DFT-LDA predicts that Ge3Hf3N8 (Pm) (remark: doubtful) has a harmonic mean of the directional hole effective masses of 2.465 m_e.